Crystal & Space group & Method & Result \\
\hline
MgCo4Zn8 & I4/mmm & r2SCAN & formation energy from the elements -0.06 eV atom⁻¹ \\
TlFeOsO6 & P312 & r2SCAN+U & PDOS(E_F) of thallium 6s orbitals per eV per atom of Tl 0.12; PDOS(E_F) of thallium 6p orbitals per eV per atom of Tl 0.034; PDOS(E_F) of iron 3d orbitals per eV per atom of Fe 0.12; PDOS(E_F) of osmium 5d orbitals per eV per atom of Os 1.33; PDOS(E_F) of oxygen 2p orbitals per eV per atom of O 0.24 \\
Bi-2234 (Sr2Ca3Bi2Cu4O12) & - & r2SCAN & formation energy from the elements -1.88 eV atom⁻¹ \\
BaZrAs & P4/nmm & r2SCAN+rVV10 & volume 32.5 Å³/atom \\
TiVGaC & P-6m2 & r2SCAN & formation energy from the elements -0.71 eV atom⁻¹ \\
NaScSn2Cl8 & P2/m & r2SCAN+rVV10 shifted to the HSE06 gap & direct absorption onset at α = 1 μm⁻¹ 3.62 eV; computed absorption onset relative to the band gap 0.11 eV; direct absorption onset at α = 10 μm⁻¹ 3.93 eV; absorption coefficient at 589 nm from direct transitions 0.00 per μm; ideal solar conversion efficiency of a 0.5 micron thick PV cell without phonon-assisted absorption 0.8 % \\
ordered CaTe0.75Se0.25 & Cmmm & r2SCAN+rVV10 & energy separation between the two highest valence bands 0.00 eV \\
Dy2Se3 (dysprosium sesquiselenide) & Pnma & r2SCAN & closest Dy–Se contact distance 2.87 angstrom \\
Ni4O(PO4)2 & P-1 & r2SCAN+U & volume 10.9 Å³/atom \\
ZrCuZn & P6_3/mmc & r2SCAN & zirconium 4d occupation number per atom 3.5; centre of gravity of the occupied Zr 4d states with respect to the Fermi energy -2.09 eV; copper 3d occupation number per atom 9.7; centre of gravity of the occupied Cu 3d states with respect to the Fermi energy -3.36 eV; zinc 3d occupation number per atom 9.9; centre of gravity of the occupied Zn 3d states with respect to the Fermi energy -7.43 eV \\
TaNi2Zn & P4/mmm & r2SCAN & tantalum 5d occupation number per atom 4.2; centre of gravity of the occupied Ta 5d states with respect to the Fermi energy -2.69 eV; nickel 3d occupation number per atom 8.9; centre of gravity of the occupied Ni 3d states with respect to the Fermi energy -2.13 eV; zinc 3d occupation number per atom 10; centre of gravity of the occupied Zn 3d states with respect to the Fermi energy -7.42 eV \\
Te2Se & P-3m1 & r2SCAN+rVV10 & PDOS(E_F) of tellurium 5s orbitals per eV per atom of Te 0.022; PDOS(E_F) of tellurium 5p orbitals per eV per atom of Te 0.22; PDOS(E_F) of selenium 4p orbitals per eV per atom of Se 0.36 \\
HgGa2Br8 & C2/m & r2SCAN+rVV10 & energy separation between the two highest valence bands 0.00 eV \\
K2SrThS4 & P2/m & r2SCAN+rVV10 & electron m* (∥ b) 0.59 m0; [101]-direction electron mass 0.66 m0; effective mass m_n* for electrons 3° away from [10−1] 2.9 m0 \\
Zr3ZnC & Cmcm & r2SCAN & bulk modulus B 130 GPa \\
Ti3CuC & Cmcm & r2SCAN & titanium 3d occupation number per atom 2.9; centre of gravity of the occupied Ti 3d states with respect to the Fermi energy -1.83 eV; copper 3d occupation number per atom 9.6; centre of gravity of the occupied Cu 3d states with respect to the Fermi energy -3.58 eV; carbon 2p occupation number per atom 3.4; centre of gravity of the occupied C 2p states with respect to the Fermi energy -3.40 eV \\
Ca3Cu2Zn2Bi4 & P-3m1 & r2SCAN+rVV10 & PDOS(E_F) of calcium 3d orbitals per eV per atom of Ca 0.006; PDOS(E_F) of copper 3d orbitals per eV per atom of Cu 0.010; PDOS(E_F) of zinc 3d orbitals per eV per atom of Zn 0.001; PDOS(E_F) of bismuth 6s orbitals per eV per atom of Bi 0.002; PDOS(E_F) of bismuth 6p orbitals per eV per atom of Bi 0.031 \\
Ti2Rh5GaB2 & P4/mbm & r2SCAN & volume 12.6 Å³/atom \\
Zr5Sb3 & P63/mcm & r2SCAN & Drude plasma energy ħΩ_p 2.47 eV; v_F,rms 2.78 ×10⁵ m/s; ρ·λ 25.5 ×10⁻¹⁶ Ω m²; ω_p,min 2.00 eV; ħω_p (max) 3.21 eV; resistivity–mean free path product along the best axis 17.2 ×10⁻¹⁶ Ω m² \\
K5AuP2 & P6_3/mmc & r2SCAN+rVV10 & bandgap pressure coefficient α_P 117 meV/GPa; computed volumetric deformation potential of the energy gap -2.57 eV; computed derivative of the smallest direct gap with respect to ln V -3.09 eV; bulk modulus of elasticity 22.1 GPa \\
CuIn2S4 & Fd-3m & HSE06 & computed electronic band gap 0.00 eV \\
MnP3O9 & Cc & r2SCAN+U & saturation magnetization 0.29 T \\
Pd5Pt6Al & Immm & r2SCAN & formation energy from the elements -0.26 eV atom⁻¹ \\
Ba2SrCaO4 & P2/m & r2SCAN & DOS effective mass m_d* of the conduction band 0.59 m0; conduction band effective density of states N_c at 300 K 1.1e+19 cm^-3; E_CB2 − E_CB1 0.16 eV; hole effective mass 1.9 m0; density of states effective mass of holes 2.3 m0; hole effective density of states (Nv) at 300 K 8.6e+19 cm^-3 \\